Calculated properties

* a single Mo adatom on Cu(100) with Cr in a quarter of its top layer: PBEsol (remark: functionals disagree on its spin; the added element's arrangement is assumed) shortest distance to an Cu atom at the transition state of the lowest-barrier hop 2.35 angstrom, perpendicular height at the transition state for the most favourable hop, referenced to the clean surface's highest atom 1.41 angstrom, net Bader charge at the saddle point of the lowest-energy hopping path 0.04 e, absolute Hirshfeld spin moment of the adatom at the saddle point of the easiest hop 2.04 μB